DFT results

According to r2SCAN meta-GGA, a (10-11)-oriented ZrNb3(PO4)6 surface [R3, No. 146] (terminated by 2 O, with NbO beneath and, on the other side, P-terminated, with O, O and Nb beneath) has a mean surface energy of 1.18 J/m² and a mean tensile surface stress averaged over directions of 0.3 N/m.
At the r2SCAN meta-GGA level, a (010)-oriented Hf2Ni3Rh3 surface [Pmmm, No. 47] (Hf2Rh2-terminated, with Ni3Rh beneath and, on the other side, Ni3Rh-terminated, with Hf2Rh2 beneath) shows a mean surface energy of 2.47 J/m² and a mean tensile surface stress averaged over directions of 2.1 N/m.